Computed values

PBE0@PBE run on (11-20)-oriented ordered In0.5Al0.5Sb surface in R3m, thickness t = 9.1 Å finished: calculated smallest direct gap = 2.130 eV
PBE run on Ni2Cu3Ag in Amm2 (remark: doubtful: it includes the strain energy of another functional's geometry) finished: energy of mixing from NiCu2 and NiAg2 in the I4/mmm structure = 39.84 meV/atom
PBE run on (11-20)-oriented AgHF2 surface in R-3m, thickness t = 5.6 Å (remark: doubtful: it includes the strain energy of another functional's geometry) finished: surface energy = 0.15 J/m2
optB86b-vdW run on Ta2NbP3, (10-10) film, about 10 Å thick ({11-20} on the underlying hexagonal axes), with W for the outermost Ta finished: density of states within about 0.2 eV of the Fermi level = 0.640 states/eV per atom
PBEsol run on HgZrS3 in R-3c, (11-20) surface, 6.6 Å film finished: electron affinity = 5.37 eV
r²SCAN run on Zr3SeS5, freestanding sheet finished: ionization energy = 6.53 eV
MACE-MPA-0 (machine-learned potential) run on LiAgBiNbO6 in R3 finished: volume = 12.8 Å³/atom
PBE+D3(BJ) run on Sb2S3 in C2/m finished: formation energy = -0.34 eV/atom; vs measured: Sb2S3 (amorphous, orange): formation enthalpy -147.3 kJ/mol (298 K)